DFT results

DFT-PBE gives HfTiCo3GeSi3 (Pm) an atomic volume of 14 A^3/atom.